Computed values

According to MS-PBEl, Pd7BiTe2 in I4/mmm (remark: doubtful: it includes the strain energy of another functional's geometry) has a formation enthalpy of -0.28 eV/atom.

According to SevenNet-l3i5 (machine-learned potential), W3Mo in P4/nmm, No. 129 has a formation enthalpy of -0.02 eV/atom.